First-principles data

DD-PBE0 on HSE06 geometries predicts that a Ga monovacancy (V(Ga)) in zinc-blende GaAs (charge -1, spin 1, about C3v symmetry, nucleus: As with 4 Ga at 2.45 to 2.48 Å, 4.13 Å from the atom with the most spin, mean of 6 alike) (remark: probably depends on the cell's size) has a ⁷⁵As nuclear quadrupole coupling constant of 11.7 MHz and a spin density integrated over the atom's Voronoi cell of 0.043 electrons.